## CuInSTe [#24]
r2SCAN results
lowest optical phonon at the zone centre (negative if imaginary): 58.00 cm⁻¹

## ZnCd3SSe2Te [#8], +3% strain applied along the [010] axis
HSE03 results
lowest optical phonon at the zone centre (negative if imaginary): 36.58 cm⁻¹